* clean Cu(100), ordered monolayer of the thiol C7H8S (R-SH → RS* + ½ H2, R = benzyl): r2SCAN+rVV10 on rev-vdW-DF2 geometries (remark: not checked against measurements; without the metal adatoms that real thiolates bind; a small difference, which magnifies errors) reaction energy per added molecule (on going from 3.94 to 4.51 per nm², negative if favourable) -1.6 eV, reaction energy per added molecule (on going from 4.51 to 5.26 per nm², negative if favourable) -1.1 eV
* bare Ti(0001), ordered monolayer of the carboxylic acid C5H10O2 (R-COOH → RCOO* + ½ H2, R = butyl): r2SCAN+rVV10 on rev-vdW-DF2 geometries (remark: not checked against measurements; r2SCAN+rVV10's magnetism here may be an artefact; a small difference, which magnifies errors; at one density or more, a carboxylate has bent over, and binds through its carbon too; at one density or more, without spin, though the layer may be magnetic) reaction energy per added molecule (on going from 3.85 to 4.49 per nm², negative if favourable) -5.5 eV, reaction energy per added molecule (on going from 4.49 to 5.39 per nm², negative if favourable) -3.3 eV
* unpassivated (110) face of rutile-structured SnO₂, ordered monolayer of the thiol C11H24S (R-SH → RS* + H*, R = undecyl, H* on a surface anion): rev-vdW-DF2 (remark: not checked against measurements; sensitive to the slab's thickness; a small difference, which magnifies errors) reaction energy per added molecule (on going from 2.33 to 3.11 per nm², negative if favourable) -2.2 eV, reaction energy per added molecule (on going from 3.11 to 4.66 per nm², negative if favourable) -0.9 eV
* unmodified ZrO₂(1̄11) in the monoclinic phase, ordered monolayer of the carboxylic acid C13H10O2 (R-COOH → RCOO* + H*, R = biphenyl-4-yl, H* on a surface anion): BEEF-vdW on rev-vdW-DF2 geometries (remark: not checked against measurements; a small difference, which magnifies errors) reaction energy per added molecule (on going from 2.25 to 4.51 per nm², negative if favourable) -1.6 eV
* bare RuAl(110), ordered monolayer of the thiol C12H26S (R-SH → RS* + ½ H2, R = dodecyl): r2SCAN+rVV10 on rev-vdW-DF2 geometries (remark: not checked against measurements; r2SCAN+rVV10's magnetism here may be an artefact; a small difference, which magnifies errors) reaction energy per added molecule (on going from 3.19 to 3.99 per nm², negative if favourable) -3.9 eV, reaction energy per added molecule (on going from 3.99 to 5.32 per nm², negative if favourable) -2.4 eV
* silanol-terminated alpha-quartz SiO₂(0001) (9.7 OH nm⁻², all geminal), ordered monolayer of the aminosilane C10H16F9NSi (O-H* + R-SiMe2(NMe2) → O-SiMe2R* + HNMe2, R = 1H,1H,2H,2H-perfluorohexyl): rev-vdW-DF2 (remark: not checked against measurements; a small difference, which magnifies errors) reaction energy per added molecule (on going from 1.95 to 2.44 per nm², negative if favourable) -0.7 eV, reaction energy per added molecule (on going from 2.44 to 3.25 per nm², negative if favourable) 1.5 eV
* bare NiAl(110) surface, ordered monolayer of the phosphonic acid C6H2F5O3P (R-PO(OH)2 → RPO3H* + ½ H2, R = pentafluorophenyl): r2SCAN+rVV10 on rev-vdW-DF2 geometries (remark: not checked against measurements; a small difference, which magnifies errors) reaction energy per added molecule (on going from 2.89 to 3.46 per nm², negative if favourable) -2.6 eV, reaction energy per added molecule (on going from 3.46 to 4.33 per nm², negative if favourable) -2.7 eV
* unpassivated (110) face of rutile-structured TiO₂, ordered monolayer of the amine C4H11N (R-NH2 → RNH2*, R = butyl): BEEF-vdW on rev-vdW-DF2 geometries (remark: not checked against measurements; sensitive to the slab's thickness; a small difference, which magnifies errors) reaction energy per added molecule (on going from 2.61 to 3.49 per nm², negative if favourable) -0.4 eV
* clean Rh(111), ordered monolayer of the thiol C2H6S (R-SH → RS* + ½ H2, R = ethyl): r2SCAN+rVV10 on rev-vdW-DF2 geometries (remark: not checked against measurements; a small difference, which magnifies errors) reaction energy per added molecule (on going from 4.02 to 4.60 per nm², negative if favourable) -1.9 eV, reaction energy per added molecule (on going from 4.60 to 5.36 per nm², negative if favourable) -1.5 eV
* bare tetragonal SrTiO3(001), TiO2-ended, ordered monolayer of the amine C18H39N (R-NH2 → RNH2*, R = octadecyl): BEEF-vdW on rev-vdW-DF2 geometries (remark: not checked against measurements; a small difference, which magnifies errors) reaction energy per added molecule (on going from 3.30 to 4.95 per nm², negative if favourable) -1.3 eV
* clean Ta(110), ordered monolayer of the amine C4H11N (R-NH2 → RNH2*, R = butyl): optB88-vdW on rev-vdW-DF2 geometries (remark: not checked against measurements; a small difference, which magnifies errors) reaction energy per added molecule (on going from 3.72 to 4.35 per nm², negative if favourable) -1.3 eV, reaction energy per added molecule (on going from 4.35 to 5.21 per nm², negative if favourable) -0.9 eV
* bare Al(111), ordered monolayer of the amine C10H6F17N (R-NH2 → RNH2*, R = 1H,1H,2H,2H-perfluorodecyl): optB88-vdW on rev-vdW-DF2 geometries (remark: not checked against measurements; a thicker slab binds a little more weakly; a small difference, which magnifies errors) reaction energy per added molecule (on going from 2.42 to 2.90 per nm², negative if favourable) -1.6 eV, reaction energy per added molecule (on going from 2.90 to 3.63 per nm², negative if favourable) -2.0 eV
* Si(111), with one OH on each top Si atom, ordered monolayer of the silanetriol C4H12O3Si (O-H* + R-Si(OH)3 → O-Si(OH)2R* + H2O, R = butyl): rev-vdW-DF2 (remark: not checked against measurements; the silanes aren't cross-linked; a small difference, which magnifies errors) reaction energy per added molecule (on going from 3.13 to 3.91 per nm², negative if favourable) -0.9 eV
* clean Nb(110), ordered monolayer of the thiol C12H26S (R-SH → RS* + ½ H2, R = dodecyl): rev-vdW-DF2 (remark: not checked against measurements; a small difference, which magnifies errors) reaction energy per added molecule (on going from 3.72 to 4.34 per nm², negative if favourable) -3.8 eV, reaction energy per added molecule (on going from 4.34 to 5.21 per nm², negative if favourable) -2.4 eV
* bare (0001)-oriented α-Al₂O₃ substrate, ordered monolayer of the thiol C18H38S (R-SH → RS* + H*, R = octadecyl, H* on a surface anion): BEEF-vdW on rev-vdW-DF2 geometries (remark: not checked against measurements; a small difference, which magnifies errors) reaction energy per added molecule (on going from 2.56 to 3.41 per nm², negative if favourable) -2.4 eV, reaction energy per added molecule (on going from 3.41 to 5.11 per nm², negative if favourable) -1.4 eV
* bare RuO2(110), ordered monolayer of the carboxylic acid C7H6O2 (R-COOH → RCOO* + H*, R = phenyl, H* on a surface anion): rev-vdW-DF2 (remark: not checked against measurements; r2SCAN+rVV10's magnetism here may be an artefact; a small difference, which magnifies errors; at one density or more, not every molecule is bonded to the surface; at one density or more, protons moved, so the layer isn't quite the equation's product; at one density or more, without spin, though the layer may be magnetic) reaction energy per added molecule (on going from 3.40 to 5.10 per nm², negative if favourable) -1.2 eV
* clean β-Mo₂N(001) slab, ordered monolayer of the amine C8H19N (R-NH2 → RNH2*, R = octyl): r2SCAN+rVV10 on rev-vdW-DF2 geometries (remark: not checked against measurements; r2SCAN+rVV10's magnetism here may be an artefact; the uncoated surface has a lower, rebuilt form; a small difference, which magnifies errors) reaction energy per added molecule (on going from 3.69 to 5.54 per nm², negative if favourable) -1.5 eV
* bare ZrN(100), ordered monolayer of the phosphonic acid C8H19O3P (R-PO(OH)2 → RPO3H* + ½ H2, R = octyl): optB88-vdW on rev-vdW-DF2 geometries (remark: not checked against measurements; a small difference, which magnifies errors) reaction energy per added molecule (on going from 3.18 to 3.82 per nm², negative if favourable) -4.9 eV, reaction energy per added molecule (on going from 3.82 to 4.77 per nm², negative if favourable) -5.1 eV
* bare AlN(101̄0) surface, ordered monolayer of the amine C6H7N (R-NH2 → RNH2*, R = phenyl): optB88-vdW on rev-vdW-DF2 geometries (remark: not checked against measurements; a small difference, which magnifies errors; at one density or more, protons moved, so the layer isn't quite the equation's product) reaction energy per added molecule (on going from 2.59 to 3.24 per nm², negative if favourable) -3.5 eV, reaction energy per added molecule (on going from 3.24 to 4.32 per nm², negative if favourable) -2.2 eV
* clean Co(0001), ordered monolayer of the carboxylic acid C13H23F3O2 (R-COOH → RCOO* + ½ H2, R = 12,12,12-trifluorododecyl): optB88-vdW on rev-vdW-DF2 geometries (remark: not checked against measurements; a small difference, which magnifies errors) reaction energy per added molecule (on going from 3.17 to 3.81 per nm², negative if favourable) -2.5 eV, reaction energy per added molecule (on going from 3.81 to 4.76 per nm², negative if favourable) -2.7 eV
* bare TiN(100) surface, ordered monolayer of the carboxylic acid C12H24O3 (R-COOH → RCOO* + ½ H2, R = 11-hydroxyundecyl): optB88-vdW on rev-vdW-DF2 geometries (remark: not checked against measurements; a small difference, which magnifies errors) reaction energy per added molecule (on going from 3.20 to 3.74 per nm², negative if favourable) -4.1 eV, reaction energy per added molecule (on going from 3.74 to 4.48 per nm², negative if favourable) -4.0 eV
* OH/NH-terminated β-Si₃N₄(0001) (6.0 and 6.0 nm⁻², respectively), ordered monolayer of the silanetriol C11H24O3Si (O-H* + R-Si(OH)3 → O-Si(OH)2R* + H2O, R = undec-10-enyl): optB88-vdW on rev-vdW-DF2 geometries (remark: not checked against measurements; the silanes aren't cross-linked; the uncoated surface has a lower, rebuilt form; a small difference, which magnifies errors) reaction energy per added molecule (on going from 2.00 to 4.00 per nm², negative if favourable) -1.0 eV
* bare Mo(110), ordered monolayer of the sulfonic acid C6H6O3S (R-SO3H → RSO3* + ½ H2, R = phenyl): optB88-vdW on rev-vdW-DF2 geometries (remark: not checked against measurements; a small difference, which magnifies errors) reaction energy per added molecule (on going from 3.58 to 4.09 per nm², negative if favourable) -4.2 eV, reaction energy per added molecule (on going from 4.09 to 4.77 per nm², negative if favourable) -3.5 eV
* bare Ag(111), ordered monolayer of the amine C4H11N (R-NH2 → RNH2*, R = butyl): r2SCAN+rVV10 on rev-vdW-DF2 geometries (remark: not checked against measurements; a small difference, which magnifies errors; at one density or more, not every molecule is bonded to the surface) reaction energy per added molecule (on going from 3.97 to 4.63 per nm², negative if favourable) 0.0 eV, reaction energy per added molecule (on going from 4.63 to 5.56 per nm², negative if favourable) -1.5 eV
* clean Re(0001), ordered monolayer of the amine C10H6F17N (R-NH2 → RNH2*, R = 1H,1H,2H,2H-perfluorodecyl): r2SCAN+rVV10 on rev-vdW-DF2 geometries (remark: not checked against measurements; a small difference, which magnifies errors) reaction energy per added molecule (on going from 2.54 to 3.05 per nm², negative if favourable) -1.6 eV, reaction energy per added molecule (on going from 3.05 to 3.81 per nm², negative if favourable) -1.8 eV
* clean Ir(111), ordered monolayer of the amine C4H11N (R-NH2 → RNH2*, R = butyl): rev-vdW-DF2 (remark: not checked against measurements; a thicker slab probably binds a little more strongly; a small difference, which magnifies errors) reaction energy per added molecule (on going from 3.93 to 4.49 per nm², negative if favourable) -0.9 eV, reaction energy per added molecule (on going from 4.49 to 5.24 per nm², negative if favourable) -0.7 eV
* clean hexagonal La₂O₃(0001), ordered monolayer of the carboxylic acid C7H6O2 (R-COOH → RCOO* + H*, R = phenyl, H* on a surface anion): r2SCAN+rVV10 on rev-vdW-DF2 geometries (remark: not checked against measurements; a small difference, which magnifies errors; at one density or more, includes a rearrangement of the surface) reaction energy per added molecule (on going from 2.99 to 3.74 per nm², negative if favourable) -2.3 eV, reaction energy per added molecule (on going from 3.74 to 4.99 per nm², negative if favourable) -2.6 eV
* clean Ni(111), ordered monolayer of the carboxylic acid C12H25NO2 (R-COOH → RCOO* + ½ H2, R = 11-aminoundecyl): rev-vdW-DF2 (remark: not checked against measurements; a small difference, which magnifies errors) reaction energy per added molecule (on going from 3.85 to 4.81 per nm², negative if favourable) -1.9 eV, reaction energy per added molecule (on going from 4.81 to 5.50 per nm², negative if favourable) -1.3 eV
* clean Pd(111), ordered monolayer of the phosphonic acid C18H39O3P (R-PO(OH)2 → RPO3H* + ½ H2, R = octadecyl): BEEF-vdW on rev-vdW-DF2 geometries (remark: not checked against measurements; r2SCAN+rVV10's magnetism here may be an artefact; a small difference, which magnifies errors; at one density or more, without spin, though the layer may be magnetic) reaction energy per added molecule (on going from 3.81 to 4.36 per nm², negative if favourable) -0.5 eV, reaction energy per added molecule (on going from 4.36 to 5.09 per nm², negative if favourable) 1.3 eV
* unpassivated (110) face of rutile-structured GeO₂, ordered monolayer of the alcohol C10H5F17O (R-OH → RO* + H*, R = 1H,1H,2H,2H-perfluorodecyl, H* on a surface anion): optB88-vdW on rev-vdW-DF2 geometries (remark: not checked against measurements; sensitive to the slab's thickness; a small difference, which magnifies errors; at one density or more, protons moved, so the layer isn't quite the equation's product) reaction energy per added molecule (on going from 2.80 to 3.74 per nm², negative if favourable) -2.6 eV
* bare GaN(10-10), ordered monolayer of the carboxylic acid C13H26O2 (R-COOH → RCOO* + H*, R = dodecyl, H* on a surface anion): rev-vdW-DF2 (remark: not checked against measurements; a small difference, which magnifies errors) reaction energy per added molecule (on going from 2.43 to 3.04 per nm², negative if favourable) -4.5 eV, reaction energy per added molecule (on going from 3.04 to 4.06 per nm², negative if favourable) -2.9 eV
* bare WC(0001), ending in W, ordered monolayer of the phosphonic acid C12H27O3P (R-PO(OH)2 → RPO3H* + ½ H2, R = dodecyl): BEEF-vdW on rev-vdW-DF2 geometries (remark: not checked against measurements; a small difference, which magnifies errors) reaction energy per added molecule (on going from 3.42 to 3.90 per nm², negative if favourable) -3.7 eV, reaction energy per added molecule (on going from 3.90 to 4.55 per nm², negative if favourable) -3.6 eV